According to r2SCAN+SOC, VNb$_{5}$(100) (No. 12) (9.7 Å thick layer) (remark: doubtful: it includes the strain energy of another functional's geometry) has a surface energy of 2.28 J/m2.
According to DFT-PBEsol, a neutral vacancy on the Zr sublattice (3-fold site) in Zr$_{5}$S$_{2}$ (No. 2) (28-site supercell, μ_S at the S-rich limit) has a formation energy of 0.97 eV.
According to SOGGA11, CuCaF$_{5}$ (No. 15) (remark: not the ground state; doubtful: the moment doesn't fit the electron count, so bands are partly filled on this k-mesh) has a largest spin moment on one atom of 0.660 μB.
According to DFT-r2SCAN, a Hg-for-Ga substitution in GaIr$_{6}$Ru (No. 123) (substitution level 1/4) has a density of states within about 0.4 eV of the Fermi level of 0.703 states/eV per atom.
According to DFT-PBEsol, a Si-for-Ga substitution in ordered Ga$_{0.25}$Al$_{0.75}$Sb (No. 156) (substitution level 1/4) has a substitution energy of 1.20 eV.
At the N12 level, Cu$_{2}$GeS$_{3}$(100) (No. 44) (3.7 Å thick layer) shows an ionization potential of 4.88 eV.
According to DFT-HSE06, CoTi(100) (No. 62) (13.0 Å thick layer) has a computed band gap of 0.00 eV. In experiments on bulk CoTi (Pm-3m), the band gap is 0 eV (a metal, no gap).
According to DFT-HSE06, Ti3Pt (Pm-3n) has a density of states within about 0.4 eV of the Fermi level of 0.872 states/eV per atom.